First-principles data

When a neutral vacant As site (VAs) (site 1 of 2) in MnHfAs2O8 (I-4m2) (36-atom cell, from the pure elements) is calculated with HSE (remark: not the ground state; doubtful: it includes the strain energy of another functional's geometry), the defect formation energy is 9.28 eV. We ran HSE on a neutral Ba interstitial (Ba(i)) in Ba2Pt6BSb (R-3m) (30-atom cell, from the pure elements) (remark: doubtful: it includes the strain energy of another functional's geometry) and found that its defect formation energy is 1.02 eV. We ran r²SCAN on a neutral vacant H site (VH) (next to 6 H and 3 Lu) in hexagonal LuH3 (24-atom cell, H-rich) (remark: doubtful: the cell isn't fully relaxed) and found that its defect formation energy is 1.23 eV. When neutral antisite In on the Al sublattice (InAl) in In2GaAl3As6 (P31m) (36-atom cell, from the pure elements) is calculated with PET-OMat-S+D3(BJ) (machine-learned potential), the defect formation energy is 0.46 eV. We ran r²SCAN on a neutral vacant Pd site (VPd) (site 1 of 3) in Sc6Pd5In (C2/m) (24-atom cell, from the pure elements) and found that its defect formation energy is 2.24 eV. We ran GGA-PBEsol on neutral antisite Ta on the Si sublattice (TaSi) in TaWSi (Pnma) (24-atom cell, from the pure elements) and found that its defect formation energy is 3.60 eV. When a neutral O interstitial in Ta3VN4 (P-6m2) (32-atom cell, from the pure elements) is calculated with SCAN+rVV10 (remark: doubtful: it includes the strain energy of another functional's geometry), the defect formation energy is 4.61 eV. When a neutral Cu interstitial (Cu(i)) in BaSe2O5 (C2/c) (32-atom cell, from the pure elements) is calculated with vdW-DF-C09 (remark: doubtful: it includes the strain energy of another functional's geometry), the defect formation energy is 1.25 eV.